DFT results

crystal, space group, method, remark, reciprocal of the direction-averaged inverse hole effective mass [mₑ]
monoclinic CHP5O3, Cc, TASK, doubtful, 1.347